aqueous [Fe(NH3)4(H2O)2]³⁺, octahedral, sextet by ωB97M-V/SMD//B3LYP-D4 with no outer waters → Wiberg bond order from Fe to ammonia 0.28, Wiberg bond order from Fe to water 0.23